First-principles data

r2SCAN+rVV10 gives LiCa$_2$CuN$_2$ (space group P4$_2$/mnm, no. 136) a volume per atom of 15.1 Å³ per atom.
r2SCAN predicts that Be2InSbN4 (space group Pmn21) has a volume per atom of 11.1 Å³ per atom.